{"formula": "ordered Zn0.25Cd0.25Hg0.5S", "sg": "#111", "xc": "DFT (PBE)", "incompressibility [GPa]": 56}